Calculated properties

B1 LuSe by DFT (LDA) => near-Fermi-level density of states (DOS, window half-width ≈ 0.4 eV) 0.458 states/eV per atom
AgMg2AlTe4 [I-42m, no. 121], at 1.5 GPa by r²SCAN+rVV10 => theoretical electronic band gap 2.4 eV
Be2Mg2SeTe3 [R3m, no. 160] by DFT-HSE06 => average volume per atom 26 A^3/atom
Tl2WO4 [I-42m, no. 121] by DFT-PBEsol => electron effective mass 0.61 m0
GaAl3P2Sb2 [Cm, no. 8] by DFT-r2SCAN => lowest optical phonon frequency at Γ (imaginary shown as negative) 59.69 cm-1
Cu2HfP2 [P-3m1], at 2 GPa by DFT-r2SCAN => average volume per atom 15 A^3/atom
Sr2LiO2Br [R-3m, no. 166] by r²SCAN+D4 => theoretical Eg^dir 3.835 eV
ZnCd3SSeTe2 [Cm, no. 8] by DFT-HSE06 => average volume per atom 29 A^3/atom
LaYCuZn [F-43m, no. 216] by PBEsol+SOC => near-Fermi-level density of states (DOS, window half-width ≈ 0.2 eV) 0.988 states/eV per atom, Fermi velocity averaged over the Fermi surface 3.139 10⁵ m/s, GH 27.06 GPa, Hill Young's modulus EH 71.00 GPa, single-crystal elastic constant C11 90.25 GPa, single-crystal elastic constant C12 49.33 GPa
Au4Co3 [I4/mmm, no. 139] by DFT-r2SCAN (remark: doubtful: it relaxed to a cell whose proportions differ from the given one's by over 8%) => lowest optical phonon frequency at Γ (imaginary shown as negative) 40.65 cm-1
HgAl2Se2Te2 [C2, no. 5] by r²SCAN+rVV10 => directionally averaged hole effective mass (harmonic mean) 0.337 m0
ZrTa2C [P63/mmc, no. 194] by DFT (LDA) => theoretical electronic band gap 0.0 eV